compound & case & functional & remark & result \\
\hline
4H-SiC (P63mc) with As on 2.08% of the Si sites (1.0×10²¹ cm⁻³) & periodic array of neutral dopants, site beside 4 C (quasi-cubic), at the undoped r2SCAN lattice, site symmetry 3m, no spin-orbit coupling & TASK on r²SCAN geometries & not checked against measurements; another form is close in energy, and other methods may prefer it & Fermi level above the conduction band edge (undoped host with as many electrons in rigid bands) 0.380 eV; density of states at the Fermi level (undoped host with as many electrons in rigid bands) 6.1e+21 per eV per cm³ \\
R3m InGaZnO4 with Ge substituted for 6.25% of the Zn atoms (7.7×10²⁰ cm⁻³) & non-SOC calculation, crystal with distinct Ga and Zn layers, ordered array of charge-neutral dopants, undoped lattice constants from r2SCAN & LAK on r²SCAN geometries & not checked against measurements & Fermi level above the conduction band edge (undoped host with as many electrons in rigid bands) 1.387 eV; density of states at the Fermi level (undoped host with as many electrons in rigid bands) 2.2e+21 per eV per cm³ \\
crystalline silicon (Fd-3m) doped to 1.5×10²¹ cm⁻³ with substitutional arsenic (3.12 atomic percent) & regularly spaced neutral dopants, constrained to the pristine r2SCAN cell, no SO coupling & HSE06 on r²SCAN geometries & not checked against measurements & Fermi level above the conduction band edge 0.360 eV \\
Sb-doped SnO2 (P42/mnm, 3.12% of Sn sites substituted, 8.6×10²⁰ cm⁻³) & regularly spaced neutral dopants, constrained to the pristine r2SCAN cell, no SO coupling & LAK on r²SCAN geometries & not checked against measurements & Fermi level above the conduction band edge 1.058 eV \\
Ge (Fd-3m) with As on 0.781% of the Ge sites (3.4×10²⁰ cm⁻³) & periodic array of neutral dopants, at the undoped r2SCAN lattice, no spin-orbit coupling, conduction band edge taken at L & r2SCAN & not checked against measurements; the Fermi level is uncertain; the sampled k-points may miss some valleys & Fermi level above the conduction band edge 0.294 eV \\
R3m InGaZnO4 with 25% of the In atoms replaced by Hf (3.1×10²¹ cm⁻³) & non-SOC calculation, crystal with distinct Ga and Zn layers, ordered array of charge-neutral dopants, undoped lattice constants from r2SCAN & HSE06 on r²SCAN geometries & not checked against measurements & Fermi level above the conduction band edge (undoped host with as many electrons in rigid bands) 2.006 eV; density of states at the Fermi level (undoped host with as many electrons in rigid bands) 3.2e+21 per eV per cm³ \\
ZnO (space group P63mc) doped with 2.6×10²¹ cm⁻³ Zr (6.25% of the Zn sublattice) & regularly spaced neutral dopants, constrained to the pristine r2SCAN cell, no SO coupling & LAK on r²SCAN geometries & not checked against measurements & Fermi level above the conduction band edge (undoped host with as many electrons in rigid bands) 2.376 eV; density of states at the Fermi level (undoped host with as many electrons in rigid bands) 5e+21 per eV per cm³ \\
ZnO (space group P63mc) doped with 1.2×10²¹ cm⁻³ F (2.78% of the O sublattice) & regularly spaced neutral dopants, constrained to the pristine r2SCAN cell, no SO coupling & TASK on r²SCAN geometries & not checked against measurements & Fermi level above the conduction band edge (undoped host with as many electrons in rigid bands) 1.139 eV; density of states at the Fermi level (undoped host with as many electrons in rigid bands) 2e+21 per eV per cm³ \\
R3m InGaZnO4 with 11.1% of the Ga atoms replaced by Si (1.4×10²¹ cm⁻³) & non-SOC calculation, crystal with distinct Ga and Zn layers, ordered array of charge-neutral dopants, undoped lattice constants from r2SCAN & r2SCAN & not checked against measurements & Fermi level above the conduction band edge 1.328 eV \\
hexagonal SiC (4H, P6₃mc) with 1.3×10²¹ P atoms/cm³ occupying 2.78% of the Si positions & dopants: neutral and periodic, site: quasi-cubic, neighbors: 4 C, lattice: undoped r2SCAN, site symmetry: 3m, SOC: off & TASK on r²SCAN geometries & not checked against measurements; another form is close in energy, and other methods may prefer it; the Fermi level is uncertain & Fermi level above the conduction band edge 0.418 eV \\
S-doped GaN (P63mc, 2.08% of N sites substituted, 9.2×10²⁰ cm⁻³) & regularly spaced neutral dopants, constrained to the pristine r2SCAN cell, no SO coupling & r2SCAN & not checked against measurements & Fermi level above the conduction band edge (undoped host with as many electrons in rigid bands) 1.173 eV; density of states at the Fermi level (undoped host with as many electrons in rigid bands) 1.7e+21 per eV per cm³ \\
InP (F-43m) with Si on 1.56% of the In sites (3.1×10²⁰ cm⁻³) & periodic array of neutral dopants, at the undoped r2SCAN+rVV10 lattice, no spin-orbit coupling & r2SCAN & not checked against measurements; the Fermi level is uncertain; the sampled k-points may miss some valleys & Fermi level above the conduction band edge 0.849 eV \\